Computed values

compound, symmetry, case, functional, calculated band gap [eV], measured
Li2RaSiSe4, I-42m, -, r2SCAN, 2.5, -
TiNbSi2, C2/m, -, HSE06, 0.0, -
zinc-blende GaN, F-43m, -, BEEF-vdW, 1.6, band gap = 3.3 eV (cubic)
CsRb2TeF, P4/mmm, -, PBEsol, 2.0, -
Na2AsF5, I4mm, -, HSE06, 6.6, -
In2GaAlN4, P3m1, using the Sc2GaAlN4 cell parameters, LAK, 1.4, -
ZrNbAl4, F-43m, -, HSE06, 0.0, -
LiGeNO, Pmmn, -, RS-DDH, 3.8, -